Calculated properties

r²SCAN run on 4H-SiC (P63mc) with V on 6.25% of the Si sites (3.0×10²¹ cm⁻³), periodic array of neutral dopants, site beside 4 C (quasi-cubic), at the undoped r2SCAN lattice, no spin-orbit coupling (remark: not checked against measurements) finished: average energy of the next-to-lowest majority-spin V d band within the conduction band, from the valence band edge = 4.63 eV, minimum energy of the second-lowest majority-spin V d band within the conduction band, measured from the valence-band edge = 3.84 eV, highest energy of the second majority-spin V d-like level from the bottom in the conduction band above the top of the valence band = 5.43 eV, vanadium (V) d level filling, second-lowest majority-spin level in the conduction band = 0.0 %, on-site V contribution to the second-lowest majority-channel V d state in the conduction band = 32 %
r²SCAN run on InGaZnO4 (R3m) with V on 11.1% of the Zn sites (1.4×10²¹ cm⁻³), crystal with Ga and Zn in separate layers, periodic array of neutral dopants, at the undoped r2SCAN lattice, no spin-orbit coupling (remark: not checked against measurements) finished: average energy of the next-to-lowest majority-spin V d band within the conduction band, from the valence band edge = 4.21 eV, minimum energy of the second-lowest majority-spin V d band within the conduction band, measured from the valence-band edge = 4.06 eV, highest energy of the second majority-spin V d-like level from the bottom in the conduction band above the top of the valence band = 4.38 eV, vanadium (V) d level filling, second-lowest majority-spin level in the conduction band = 0.0 %, on-site V contribution to the second-lowest majority-channel V d state in the conduction band = 72 %